Simulation summary

When IrCrTa2 (P4/mmm, tetragonal) is calculated with HISS, the volume is 15.1 Å³/atom. We ran DFT (r2SCAN) on BeRbK3As2 (R3m, rhombohedral) and found that its volume is 35.4 Å³/atom. We ran DFT (LDA) on TiAs (P6_3/mmc, hexagonal) (+3% uniaxial strain along [11-20]) and found that its volume is 16.6 Å³/atom. When PbGa2Br6 (R3, rhombohedral) (-3% biaxial strain in the (0001) plane) is calculated with SevenNet-0+D3(BJ) (machine-learned potential), the volume is 31.2 Å³/atom.